First-principles data

## zirconium indium carbide Zr₆InC (space group #148), (11-20) surface, 12.8 Å film
hybrid DFT (HSE06) results
theoretical energy band gap: 0.0 eV

## calcium indium oxide Ca₃InO (space group #194), (11-20) surface, 10.2 Å film
HISS results
theoretical energy band gap: 0.0 eV

## Th2Pd2In (space group P4/mbm), (100) surface, 11.7 Å film
hybrid DFT (HSE06) results
theoretical energy band gap: 0.0 eV

## cadmium magnesium zinc sulfide Cd₂MgZn₃S₆ (space group #6)
hybrid DFT (HSE06) results
theoretical energy band gap: 2.9 eV